Task: estimate the HSE06 on r2SCAN geometries result for an In atom (bonded to 5 O at 2.06 to 2.32 Å) in low-density a-InGaZnO4 model with ρ = 4.75 g·cm⁻³ (quenched structure 3, no defects) (remark: such values missed their lab check, which had only other elements; a learned potential made the glass; the sign means little, as η is near 1).
Answer: ¹¹⁵In NQCC (C_Q) 204 MHz